Calculated properties

| crystal | space group | case | theory | vacuum work function [eV] |
|---|---|---|---|---|
| orthorhombic CsRbTlSb | Imm2 | (100) face, 6.9 Å thin film | DFT (r2SCAN) | 2.51 |